Within RPBE, Br diffusion along the Σ11 (113)[1-10] symmetric tilt grain boundary in fcc Rh (remark: the same calculation in r2SCAN missed its lab check) is found to have a Q = E_f + Em along [1-10] (E_f = 0 if no defect must form) of 2.05 eV, a Q = E_f + Em along [33-2] (E_f = 0 if no defect must form) of 2.65 eV, an activation energy difference relative to bulk diffusion, along the easiest direction of -0.67 eV and an activation energy in the easiest direction minus the bulk value, plus the segregation energy of -1.33 eV.